| compound | symmetry | functional | σ_abs/V for a small spherical nanoparticle in water at λ = 400–700 nm [μm²/μm³] | σ_abs/V for a small spherical nanoparticle in water at λ = 700–1350 nm [μm²/μm³] |
|---|---|---|---|---|
| monoclinic Pd8Zn2Al | C2/m | DFT (r2SCAN) | 18 | 4.4 |